Simulation summary

vdW-DF2 predicts that Y4TiP5 (space group I4/m) (remark: doubtful: it includes the strain energy of another functional's geometry) has a formation energy per atom of -1.50 eV per atom.

DFT-LDA gives Pd2Te (space group No. 194) (remark: doubtful: it includes the strain energy of another functional's geometry) a formation energy per atom of -0.22 eV per atom.

r2SCAN meta-GGA gives Mg3VO4 (space group No. 65) a formation energy per atom of -2.83 eV per atom.

MACE-MPA-0 (machine-learned potential) gives Fe4Co3Ni (space group I4/mmm) a formation energy per atom of -0.02 eV per atom.